NaSr2O6I (space group R-3)
functional: r2SCAN+D4
average electron effective mass: 0.60 m_0

Y2SSeH2 (space group P-3m1)
functional: vdW-DF3-opt2
average electron effective mass: 0.29 m_0

CsRbSn2O3 (space group R-3m)
functional: DFT-r2SCAN
average electron effective mass: 0.33 m_0

Zr4Se3S5 (space group Cm)
functional: DFT (LDA)
average electron effective mass: 0.54 m_0

Zn8S5Te3 (space group P3m1)
functional: EV93
average electron effective mass: 0.20 m_0

Mg3Sb2O8 (space group R-3m)
functional: TASK
average electron effective mass: 0.41 m_0

AgGaSTe (space group Cc)
functional: BEEF-vdW
average electron effective mass: 0.08 m_0

Na2LiTaO4 (space group Cm)
functional: DFT-PBEsol
remark: doubtful
average electron effective mass: 1.04 m_0

cadmium orthostannate (space group C2/m)
functional: rSCAN
average electron effective mass: 0.20 m_0
observed: Cd2SnO4 (phase not stated): electron mass 0.36 m_e (film, 7e+20 carriers per cm³, 298 K, degenerate n-type, sputtered, from real permittivity, optical Drude analysis)

In2TeS (space group Pmn21)
functional: TASK
average electron effective mass: 0.20 m_0

CsY2TlTe4 (space group P-6m2)
functional: SCAN
average electron effective mass: 0.55 m_0

In3GaTe4I4 (space group P1)
functional: r2SCAN+D3(BJ)
average electron effective mass: 0.40 m_0

Be2Si2PAs3 (space group C2)
functional: DFT-r2SCAN
average electron effective mass: 0.39 m_0

Cs2SrHgCl6 (space group Fm-3m)
functional: TASK
average electron effective mass: 0.67 m_0

InGa4P3As2 (space group I-4m2)
functional: r2SCAN+SOC
average electron effective mass: 0.09 m_0

Na2Li3InO4 (space group C2)
functional: DFT-HSE06
average electron effective mass: 0.47 m_0